DFT results

With r²SCAN+rVV10//rev-vdW-DF2, we obtain for the reaction NH3* → NH2* + H* on Ru(0001) precovered with 1.9 (Cp) per nm² (1.59 nm² cell) (remark: the same calculation in rev-vdW-DF2 missed its lab check on clean surfaces' barriers; any barrier to entering the layer is left out) an energy of the transition state relative to the gas-phase reactant of 0.21 eV.
With optB88-vdW//rev-vdW-DF2, we obtain for the decomposition of surface-bound MoOCl4 to surface-bound MoOCl3 and Cl on Mo(110) already carrying 5.3 Cl adatoms per nm² (lateral cell area: 1.12 nm²) (remark: the same calculation in rev-vdW-DF2 missed its lab check on clean surfaces' barriers; the layer rearranges into a higher form than its reference, and a lower one may exist) an energy of the transition state relative to the gas-phase reactant of -4.12 eV.